[DFT-r2SCAN] La3Sn5 [Cmcm], r2SCAN-optimized geometry with lattice parameters b < a < c: ballistic conductance per area (across the (111) plane) = 0.273 ×10¹⁵ S/m²
[DFT-r2SCAN] amorphous multicomponent oxide with In, Ga and Zn cations in a mole ratio of 4:2:3, O atom (bonded to 1 In, 1 Ga and 1 Zn; 2.55 Å from the defect) at an O vacancy holding two H (charge +2; as one H on metal and a hydroxyl; the missing O was bonded to 3 In; nearest metals In at 2.0 Å, In at 2.2 Å, In at 2.2 Å, Ga at 3.0 Å and Zn at 3.1 Å) (remark: not checked against measurements; a learned potential made the glass; without the cell's charged background, about 0.2 eV higher per unit of positive charge; with the core hole its sign may differ): initial-state O 1s binding-energy shift (relative to its element's mean in the defect-free film) = 0.45 eV, initial-state O 1s binding-energy shift (relative to the same atom without the defect) = 0.52 eV
[CCSD(T)//PBE0-D3(BJ)] gas-phase reaction B(nPr)Cl2 → BCl2 + nPr (remark: not checked against measurements): bond dissociation enthalpy at 298 K = 428.9 kJ/mol
[r2SCAN+rVV10] clean NiAl(110) surface, F atom (in CF; bonded to C) of reacted CF2 (split into CF (on Al and Ni) and F (on Al)), areal coverage of 1.08 per square nanometer (remark: other products may be lower): bond length F-C = 1.38 Å, height above the adsorbate-free surface's top heavy atom = 2.3 Å
[HSE06 ΔSCF on r2SCAN geometries] amorphous InGaZnO4 of low density (5.53 g/cm³), O atom (neighbours Zn at 1.98 Å (which has 4 O), In at 2.06 Å (5 O), In at 2.07 Å (5 O), In at 2.48 Å (6 O); 2.63 Å from the defect) at an O vacancy holding one H (charge +1; as H on metal; the missing O was bonded to 3 In and 1 Ga; nearest metals Ga at 1.9 Å, In at 2.2 Å, In at 2.4 Å, In at 2.6 Å and Zn at 3.3 Å) (remark: not checked against measurements; a learned potential made the glass; includes a lasting rearrangement of the glass; without the cell's charged background, about 0.2 eV higher per unit of positive charge): core-level O 1s binding-energy shift (relative to its element's mean in the defect-free film) = -0.05 eV
[ωB97M-V/SMD//B3LYP-D4] Si–O bond scission by aqueous HF in the presence of H3O⁺ for the SiH2(OH)–OSiH3 cluster model of hydrogen silsesquioxane (HSQ), 3 extra explicit H2O, [preassociated etchant] = 1 M, associative mechanism (remark: this method missed its lab check): electronic energy of the reactant complex relative to the separated reactants = -29.8 kJ/mol, electronic energy of the first transition state relative to the separated reactants (Si-F forms and 3 H transfers) = -9.8 kJ/mol, electronic energy of the first intermediate relative to the separated reactants (adduct) = -57.2 kJ/mol, electronic energy of the second transition state relative to the separated reactants (H transfer) = -22.8 kJ/mol, electronic energy of the second intermediate relative to the separated reactants (adduct) = -30.0 kJ/mol, electronic energy of the third transition state relative to the separated reactants (H transfer) = -30.3 kJ/mol
[PBEsol ΔSCF on r2SCAN+rVV10 geometries] bare Cu(111), surface Cu atom (bonded to 9 Cu, and to Cl and Zr of the adsorbate; 0.1 Å above the adsorbate-free surface's top heavy atom; one of 4 alike) beside intact adsorbed ZrCl4, coverage 1.14 per nm² (remark: its lab check passed, but had no case like this): core-level Cu 2p3/2 binding energy (from the Fermi level, calibrated to one measured line) = 932.58 eV, core-level Cu 2p3/2 binding-energy shift (relative to the substrate's own line) = -0.23 eV
[harmonic transition-state theory on r2SCAN+rVV10//rev-vdW-DF2] the reaction CCCHCHCC* → CCHCHCC* + C* on Mo(110) (remark: the same calculation in rev-vdW-DF2 missed its lab check on barriers): log10 of the forward rate constant in s⁻¹ (200 °C) = 1.9, log10 of the forward rate constant in s⁻¹ (300 °C) = 3.9, log10 of the forward rate constant in s⁻¹ (400 °C) = 5.3, log10 of the backward rate constant in s⁻¹ (300 °C, per site at unit coverages) = 2.0